Computed values

Q: What does PBE+D3(BJ) give for the (100) face of GeSiN2O [P21] (9.6 Å film)?
A: The electron affinity is 3.95 eV.